{"formula": "Si dangling bond (backed by two N and one O) with added O near the interface of Si4O5N2 on Si(001)", "case": "1.9 Å into the amorphous Si4O5N2 from interface 1", "xc": "r2SCAN", "remark": "one site in one model; the site was built around H, so may be tight; a lower structure may be missing; the passivant also bonds to other atoms; not checked against measurements", "passivation reaction energy (negative if exothermic) exchanging atoms with O2 molecules (Fermi level at mid-gap of Si) [eV]": -3.84, "passivation reaction energy (negative if exothermic) from H2O, releasing H2 (Fermi level at mid-gap of Si) [eV]": -1.35}